BiSbCl6 (Fddd) by r2SCAN+rVV10 => calculated energy gap 1.81 eV